{"formula": "tetragonal MgZr3Zn4", "sg": "#139", "xc": "r²SCAN", "formation energy from the elements [eV atom⁻¹]": -0.29}